Computed values

compound  theory  result
protolytic elimination of HBr from WBr5 + HCl to form WBr4Cl in the gas phase  ωB97X-D3(BJ)  W-Cl bond length in the first product (bond formed by the reaction) 2.21 Å; MBO(W–Cl) for the new bond in the first product 1.25; net atomic charge of W in the first product by Hirshfeld partitioning 0.41 e; interatomic distance R(H-Br) of the newly created bond in the second product 1.42 Å; Mayer bond order of the new H-Br bond in the second product 0.99
protolytic elimination of HCl from WO2(NH2)Cl + NH3 to form WO2(NH2)2 in the gas phase  ωB97X-D3(BJ)  W–Cl interatomic distance for the bond that reacts in the first reactant 2.28 Å; Mayer bond order of the first reactant's reacting tungsten–chlorine bond 1.04; net charge on the W atom in reactant 1 by Hirshfeld partitioning 0.80 e; length of the reacting H–N bond in the second reactant 1.01 Å; Mayer's bond order for the reacting hydrogen-nitrogen bond in the second-listed reactant 1.00